At the MACE-MPA-0 (machine-learned potential) level, a neutral Ti interstitial in TiPt5P (space group P4/mmm, no. 123) (28-atom cell, from the pure elements) shows an E_f of 1.20 eV.
At the DFT-r2SCAN level, a neutral Y vacancy in YRh2Zn3 (space group P6/mmm) (36-atom cell, from the pure elements) shows an E_f of 4.02 eV.
At the DFT-r2SCAN level, a neutral Ta-on-Al antisite defect in TaFe2Al (space group P4/mmm, no. 123) (32-atom cell, from the pure elements) shows an E_f of 1.16 eV.
According to DFT-r2SCAN, a neutral Ga-on-Sc antisite defect in ScV2Ga4 (space group I4/mmm, no. 139) (28-atom cell, from the pure elements) has an E_f of 3.23 eV.
At the DFT-r2SCAN level, a neutral S vacancy (site 2 of 3) in FeMn2S4 (space group Cm, no. 8) (28-atom cell, from the pure elements) (remark: doubtful: it includes the strain energy of another functional's geometry) shows an E_f of 2.90 eV.
According to DFT-r2SCAN, a neutral F interstitial in Ge3PO4F3 (space group P1, no. 1) (33-atom cell, from the pure elements) has an E_f of -2.02 eV.
According to vdW-DF3-opt2, a neutral Bi vacancy (site 1 of 2) in InBi4Se7 (space group P-3m1, no. 164) (36-atom cell, from the pure elements) (remark: doubtful: it includes the strain energy of another functional's geometry) has an E_f of 0.68 eV.
At the MACE-MPA-0 (machine-learned potential) level, a neutral Pt vacancy (4-fold site) in Sr2Pt3PdAl4 (space group P-4m2, no. 115) (30-atom cell, from the pure elements) shows an E_f of 2.48 eV.
According to DFT (LDA), a neutral Ar interstitial in La2SnI2 (space group P-3m1) (35-atom cell, from the pure elements) (remark: doubtful: it includes the strain energy of another functional's geometry) has an E_f of 0.39 eV.
According to DFT-PBEsol, a neutral C vacancy (site 1 of 2) in Ti3VC3 (space group Cmcm, no. 63) (28-atom cell, from the pure elements) has an E_f of 2.29 eV.
According to DFT-PBEsol, neutral Ar in an interstitial position in Sr2PdCu4Sb3 (space group P-4m2, no. 115) (30-atom cell, from the pure elements) has an E_f of 4.12 eV.
According to DFT-r2SCAN, a neutral Se vacancy in LiAlSe2 (space group I-42d, no. 122) (32-atom cell, from the pure elements) has an E_f of 3.65 eV.